Simulation summary

| compound | symmetry | method | remark | formation energy from the elements [eV/atom] | observed |
|---|---|---|---|---|---|
| MnFePtNi9 | P4mm | MACE-MPA-0 (machine-learned potential) | - | -0.1 | - |
| trigonal W₃Ta₃C₂N | P3 | MS2 | doubtful: it includes the strain energy of another functional's geometry | -0.4 | - |
| rock-salt sodium fluoride | Fm3̄m | r2SCAN | doubtful: it includes the strain energy of another functional's geometry | -2.9 | formation enthalpy -576.6 kJ/mol (villiaumite) |
| tetragonal VTaO₅ | I4mm | PBEsol | - | -2.4 | - |